| Crystal | Space group | System | Theory | Result |
|---|---|---|---|---|
| tantalum(IV) selenide (TaSe2) | No. 187 | sheet, 1-layer-thick film | r2SCAN+D3(BJ) | mean nearest-neighbour distance 2.595 Å; out-of-plane distance between the outermost atoms 3.319 Å; unit-cell parameter a 3.455 Å |
| Mg2Ag2In | - | (100) film, about 8 Å thick, orientation given in the ordered crystal's axes, with mercury in place of the outermost silver | DFT (PBEsol) | mean nearest-neighbour distance 2.843 Å; out-of-plane distance between the outermost atoms 6.539 Å; substituent–host nearest-neighbor distance in the film 2.958 Å |
| Li4SeO5 | No. 15 | (001) face, 7.8 Å thick | HSE06 hybrid DFT | mean nearest-neighbour distance 1.790 Å; film thickness (nucleus to nucleus) 6.450 Å; minimum atomic pair distance r_min 1.679 Å |
| Ag3Al7 | - | (110) film, approximately 12 Å thick, {551} in cubic notation, with cobalt replacing the outermost aluminum | DFT (PBEsol) | mean nearest-neighbour distance 2.592 Å; out-of-plane distance between the outermost atoms 9.680 Å; substituent–host nearest-neighbor distance in the film 2.279 Å |
| CaLaAgTe3 | No. 11 | (010) face, 4.3 Å thick | DFT (PBEsol) | mean nearest-neighbour distance 2.869 Å; film thickness (nucleus to nucleus) 3.690 Å; minimum atomic pair distance r_min 2.726 Å |
| Cu2HgSiS2Se2 | No. 42 | (110) face, 8.3 Å thick | r2SCAN meta-GGA | mean nearest-neighbour distance 2.282 Å; film thickness (nucleus to nucleus) 8.109 Å; minimum atomic pair distance r_min 2.054 Å |
| WSiC2 | R3m | (11-20) surface, 6.2 Å film | r2SCAN meta-GGA | mean nearest-neighbour distance 1.874 Å; film thickness (nucleus to nucleus) 4.876 Å; minimum atomic pair distance r_min 1.792 Å |
| Nb2NiAs | No. 11 | (010) face, 5.4 Å thick | r2SCAN meta-GGA | mean nearest-neighbour distance 2.432 Å; film thickness (nucleus to nucleus) 4.207 Å; minimum atomic pair distance r_min 2.334 Å |